Simulation summary

At the rVV10 level, trigonal TaSnSSe3 (space group P3m1, trigonal) shows a DOS near EF (about ±0.2 eV) of 0.417 states/eV per atom, a Hill-averaged shear modulus GH of 20.98 GPa, a Hill-averaged Young's modulus of 53.31 GPa, a stiffness matrix element C11 of 113.6 GPa, a stiffness matrix element C12 of 31.68 GPa and a stiffness matrix element C13 of 14.71 GPa. According to DFT-PBEsol, PtZnF4 (space group I-4) has a wavenumber of the lowest-lying optical phonon at the Brillouin zone centre (negative if imaginary) of 76.51 1/cm. At the DFT-PBEsol level, VPd2Ni2 (space group C2/m) shows an elastic Debye temperature θD of 400.5 K. According to DFT-r2SCAN, PdSb2 (space group Fm-3m) has a DOS near EF (about ±0.2 eV) of 0.295 states/eV per atom and an average vF of 7.007 10⁵ m/s.